crystal & case & functional & remark & EA [eV] \\
\hline
BiSbSe$_{2}$Te & freestanding sheet & DFT (PBEsol) & - & 4.84 \\
TiS$_{2}$ & freestanding sheet, constrained to the HfS$_{2}$ lattice & rSCAN & - & 5.83 \\
SnZrS$_{2}$Se$_{2}$ & freestanding sheet & DFT (r2SCAN) & - & 6.23 \\
HfPtS2Te2 & sheet & DFT (r2SCAN) & doubtful & 4.54 \\